First-principles data

When the aqueous oxidation of the Si-Si bond of SiH2(OH)-Si(SiH3)3 (a cluster model of silicon) by H2O2 (3 further explicit waters, etchant at 1 mol/L, multistep oxidation) is calculated with PBE0-D3(BJ)/SMD//B3LYP-D4 (remark: this method missed its lab check; a structure keeps a stray imaginary mode), the free-energy difference at 25 °C (first intermediate, an adduct, minus separated reactants) is 65.6 kJ mol⁻¹.